Within r2SCAN+rVV10, GeNO2Sc (R3m, No. 160) is found to have a mass density of 5.03 g/cm³, a decomposition energy (negative if stable) of 93 meV/atom and a cohesion energy of 5.99 eV/atom.